Simulation summary

tetragonal Sr2AlSbO6 in I4/m | HSE06 | theoretical band gap 4.16 eV